DFT results

Task: estimate the an optimally tuned hybrid (PBE-based) result for Sc4C3 [I-43d].
Answer: computed E_g,dir − E_g,fund (OT hybrid functional) 0.00 eV, optimally tuned short-range exact-exchange fraction 10.2 % and quadratic spread of the Wannier function used to tune the functional 2.89 Å²

Task: estimate the an optimally tuned hybrid (PBE-based, with a spin-orbit correction) result for ZrPbO4 [I4_1/a].
Answer: computed E_g,dir − E_g,fund (OT hybrid functional) 0.00 eV

Task: estimate the an optimally tuned hybrid (PBE-based) result for K2BeO2 [P21/c].
Answer: computed E_g,dir − E_g,fund (OT hybrid functional) 0.16 eV, optimally tuned short-range exact-exchange fraction 31.6 % and quadratic spread of the Wannier function used to tune the functional 1.72 Å²

Task: estimate the an optimally tuned hybrid (PBE-based, with a spin-orbit correction) result for zinc-blende CdTe.
Answer: computed E_g,dir − E_g,fund (OT hybrid functional) 0.00 eV

Q: What does an optimally tuned hybrid (PBE-based, with a spin-orbit correction) give for SnBrCl [Pnma]?
A: The computed E_g,dir − E_g,fund (OT hybrid functional) is 0.00 eV.

Q: What does an optimally tuned hybrid (PBE-based, with a spin-orbit correction) give for ordered In0.75Al0.25As [P-43m]?
A: The computed E_g,dir − E_g,fund (OT hybrid functional) is 0.00 eV.

Task: estimate the an optimally tuned hybrid (PBE-based) result for NaK2BP2 [C2/m].
Answer: computed E_g,dir − E_g,fund (OT hybrid functional) 0.10 eV, optimally tuned short-range exact-exchange fraction 28.7 % and quadratic spread of the Wannier function used to tune the functional 3.08 Å²

Task: estimate the an optimally tuned hybrid (PBE-based, with a spin-orbit correction) result for SnBaLi2Te4 [I-42m].
Answer: computed E_g,dir − E_g,fund (OT hybrid functional) 0.00 eV

Q: What does an optimally tuned hybrid (PBE-based, with a spin-orbit correction) give for stibnite (Sb2S3)?
A: The computed E_g,dir − E_g,fund (OT hybrid functional) is 0.11 eV.

Q: What does an optimally tuned hybrid (PBE-based, with a spin-orbit correction) give for KGe2N3 [Cmc21]?
A: The computed E_g,dir − E_g,fund (OT hybrid functional) is 0.00 eV.

Q: What does an optimally tuned hybrid (PBE-based) give for TmCuMo2O8 [P2/c] (remark: 4f levels left out)?
A: The computed E_g,dir − E_g,fund (OT hybrid functional) is 0.25 eV, the optimally tuned short-range exact-exchange fraction is 21.1 % and the quadratic spread of the Wannier function used to tune the functional is 4.01 Å².

Q: What does an optimally tuned hybrid (PBE-based, with a spin-orbit correction) give for MgMoN2 [P63/mmc]?
A: The computed E_g,dir − E_g,fund (OT hybrid functional) is 0.91 eV.

Task: estimate the an optimally tuned hybrid (PBE-based, with a spin-orbit correction) result for CuTe2I [P2_1/c].
Answer: computed E_g,dir − E_g,fund (OT hybrid functional) 0.05 eV

Q: What does an optimally tuned hybrid (PBE-based, with a spin-orbit correction) give for Lu2Ba3O6 [I4/mmm]?
A: The computed E_g,dir − E_g,fund (OT hybrid functional) is 0.00 eV.

Q: What does an optimally tuned hybrid (PBE-based, with a spin-orbit correction) give for ZnBe2Se3 [Cc]?
A: The computed E_g,dir − E_g,fund (OT hybrid functional) is 0.44 eV.

Task: estimate the an optimally tuned hybrid (PBE-based, with a spin-orbit correction) result for Pb2Pa2O7 [P1].
Answer: computed E_g,dir − E_g,fund (OT hybrid functional) 0.05 eV

Q: What does an optimally tuned hybrid (PBE-based, with a spin-orbit correction) give for HfSe2S [P21/m]?
A: The computed E_g,dir − E_g,fund (OT hybrid functional) is 0.22 eV.

Q: What does an optimally tuned hybrid (PBE-based, with a spin-orbit correction) give for sulvanite (VCu3S4)?
A: The computed E_g,dir − E_g,fund (OT hybrid functional) is 0.37 eV.

Q: What does an optimally tuned hybrid (PBE-based, with a spin-orbit correction) give for SiSe [Cmc2_1]?
A: The computed E_g,dir − E_g,fund (OT hybrid functional) is 0.07 eV.

Task: estimate the an optimally tuned hybrid (PBE-based, with a spin-orbit correction) result for delafossite InCuO2.
Answer: computed E_g,dir − E_g,fund (OT hybrid functional) 0.95 eV

Q: What does an optimally tuned hybrid (PBE-based) give for corundum (Al2O3)?
A: The computed E_g,dir − E_g,fund (OT hybrid functional) is 0.00 eV, the optimally tuned short-range exact-exchange fraction is 35.5 % and the quadratic spread of the Wannier function used to tune the functional is 0.83 Å².

Q: What does an optimally tuned hybrid (PBE-based, with a spin-orbit correction) give for Lu2TiO5 [Cmcm]?
A: The computed E_g,dir − E_g,fund (OT hybrid functional) is 0.07 eV.

Task: estimate the an optimally tuned hybrid (PBE-based, with a spin-orbit correction) result for LiGe2N3 [Cmc21].
Answer: computed E_g,dir − E_g,fund (OT hybrid functional) 0.00 eV

Q: What does an optimally tuned hybrid (PBE-based, with a spin-orbit correction) give for Al2Zn2O5 [R3m]?
A: The computed E_g,dir − E_g,fund (OT hybrid functional) is 0.00 eV.